Calculated properties

At the r2SCAN level, NiMgF6 (space group R-3) shows a magnetic moment per atom of 0.0 μB per atom.